Simulation summary

At the DFT (r2SCAN) level, hexagonal Mn1 Mo1 Si1 (space group P-62m) shows a calculated band gap of 0.00 eV.
At the DFT (r2SCAN) level, tetragonal Ca2 Ir1 N1 Zn1 (space group P4/mmm) shows a mean Bader charge (Ca) of 1.37 e, a mean Bader charge (Ir) of -0.53 e, a mean Bader charge (Zn) of -0.84 e and a mean Bader charge (N) of -1.38 e.
According to DFT (r2SCAN), hexagonal Ba2 Ge3 Zn6 (space group P-62m) has an interband ε2 (0.5 eV) of 5.1, an interband ε2 (0.75 eV) of 11, an interband ε2 (1 eV) of 26, an interband ε2 (1.25 eV) of 19, an interband ε2 (1.5 eV) of 17 and an interband ε2 (2 eV) of 26.
At the r2SCAN+rVV10 level, monoclinic ordered Rb2AuI0.5Cl0.5 (space group P2/m) shows an energy above hull of 77 meV/atom, a cohesive energy of 2.77 eV/atom, a density of 4.53 g/cm³ and a formation energy with spin-orbit coupling of -1.014 eV/atom.
At the DFT (r2SCAN) level, MgZr3Fe8 (space group R3m) shows a resistivity times mean free path along worst axis of 28.8 ×10⁻¹⁶ Ω m² and a spin polarisation of current of 47 %.
At the DFT (r2SCAN) level, RhZn6 (space group Fm-3m) shows a mean Bader basin volume (Rh) of 17.6 Å³ and a mean Bader basin volume (Zn) of 14.4 Å³.
According to r2SCAN+rVV10, rhombohedral Np1 Sc3 Te8 Tl4 (space group R-3m) has a distance to the next valence band of its spin of 0.29 eV.
At the DFT (r2SCAN) level, monoclinic In1 La6 Ru2 (space group C2/m) shows a nearest neighbours (La–Ru) of 2.43 Å and a nearest neighbours (La–In) of 3.32 Å.
According to r2SCAN+U, alluaudite-type NaFe3(PO4)3 has a hole mass (along b) of 7.3 m_e and a hole mass (along c) of 25 m_e.
At the DFT (r2SCAN) level, HfCo2SiB (space group I4mm) shows a mean Bader charge (Hf) of 1.80 e, a mean Bader charge (Co) of -0.49 e, a mean Bader charge (Si) of 0.00 e and a mean Bader charge (B) of -0.82 e.
According to DFT (r2SCAN), tetragonal Cu1 La1 Sc2 (space group P4/mmm) has a quadrupole coupling size (Sc) of 1.46 MHz, a highest NQR line (Sc) of 0.314 MHz, a field gradient Vzz (Cu) of 0.54 ×10²¹ V/m², a field gradient's asymmetry (Cu) of 0.00, a quadrupole coupling size (Cu) of 2.89 MHz and a highest NQR line (Cu) of 1.45 MHz.
According to DFT (r2SCAN), Y2Rh5ZnGe2 (space group P4/mbm) has a bulk modulus of 154 GPa.
According to r2SCAN+rVV10, tetragonal Ba1 Na2 Se4 V1 (space group I-42m) has a plasma frequency of 0.65 eV, a rms Fermi velocity of 1.49 ×10⁵ m/s, a resistivity times mean free path of 182 ×10⁻¹⁶ Ω m², a lowest plasma frequency of 0.59 eV, a highest plasma frequency of 0.75 eV and a resistivity times mean free path along best axis of 136 ×10⁻¹⁶ Ω m².
According to hybrid DFT (HSE06), SrCo(AsO4)(OH) (space group P212121) has a calculated least direct gap of 4.13 eV.
According to r2SCAN+rVV10, orthorhombic Li1 Se3 Tl1 U1 (space group Cmcm) has a calculated least direct gap of 0.76 eV and a calculated band gap with spin-orbit coupling of 0.58 eV.
According to DFT (r2SCAN), Ba2Au2Zn3 (space group C2/m) has a volume of 24.9 Å³ per atom.
According to DFT (r2SCAN), cubic Ir2 Li1 Ta1 (space group Fm-3m) has a mean Bader basin volume (Li) of 2.8 Å³, a mean Bader basin volume (Ta) of 11.9 Å³ and a mean Bader basin volume (Ir) of 21.2 Å³.
According to DFT (r2SCAN), rhombohedral Mn1 Na3 Rh3 S8 (space group R-3m) has a net moment of 0.00 μB per atom.
According to DFT (r2SCAN), gamma-anhydrous sodium tetraborate has a mean electron mass of 0.63 electron masses.
According to DFT (r2SCAN), monoclinic Ag1 B1 Pt3 (space group C2/m) has a colour CIELAB (L*) of 80, a colour CIELAB (a*) of 1, a colour CIELAB (b*) of 9 and a colour CIELAB (C*) of 9.
According to DFT (r2SCAN), cubic Mn1 S1 Te1 (space group F-43m) has a mean Bader charge (Mn) of 1.09 e, a mean Bader charge (Te) of -0.25 e and a mean Bader charge (S) of -0.84 e.
At the hybrid DFT (HSE06) level, orthorhombic Ag1 La1 S3 Sr1 (space group Cmcm) shows a calculated least direct gap of 2.98 eV and a calculated band gap with spin-orbit coupling of 2.71 eV.
At the DFT (r2SCAN) level, hexagonal Pd2 Pt1 Zn3 Zr3 (space group P-62m) shows a permittivity at 633 nm (ε1) of 0.26 and a permittivity at 633 nm (ε2) of 27.
According to hybrid DFT (HSE06), monoclinic C7H2Br2FN (space group P21/c) has a calculated least direct gap of 4.16 eV and a calculated band gap with spin-orbit coupling of 4.14 eV.
At the r2SCAN+U shifted to the HSE06 gap level, triclinic Ba1 F8 Na2 W1 (space group P-1) shows a calculated onset above band gap of 1.24 eV, an onset of direct absorption at 10 per μm of 6.36 eV, a direct absorption at 589 nm of 0.00 per μm and an efficiency of an ideal solar cell 0.5 μm thick by direct absorption of 0.5 %.
According to DFT (r2SCAN), La5CuGa4 (space group P4/mmm) has a reflectance (450 nm) of 60 %, a reflectance (550 nm) of 64 %, a reflectance (633 nm) of 61 % and a reflectance (650 nm) of 61 %.
According to DFT (r2SCAN), Y2FeIr4Ge3 (space group P-4m2) has a states at the Fermi level of 0.47 per eV per atom.
According to r2SCAN+rVV10, monoclinic C3H9SBr (space group P21/m) has a gap slope with pressure of -117 meV/GPa, a calculated gap slope with log volume of 1.28 eV, a calculated least direct gap slope with log volume of 0.88 eV and a hydrostatic bulk modulus of 11.0 GPa.
At the DFT (r2SCAN) level, rhombohedral Co2 Mg1 Sn4 (space group R-3m) shows a mean Bader charge (Mg) of 1.52 e, a mean Bader charge (Co) of -0.69 e and a mean Bader charge (Sn) of -0.03 e.
At the DFT (r2SCAN) level, LiPr4Ge4 (space group Pnma) shows a volume of 25.8 Å³ per atom.
At the DFT (r2SCAN) level, trigonal As2 La1 Ni2 Zr1 (space group P-3m1) shows a mean Bader basin volume (La) of 21.8 Å³, a mean Bader basin volume (Zr) of 14.1 Å³, a mean Bader basin volume (Ni) of 15.2 Å³ and a mean Bader basin volume (As) of 21.5 Å³.
According to DFT (r2SCAN), Ag2MnSb2S6 (space group C2/m) has an energy of formation of -0.35 eV per atom.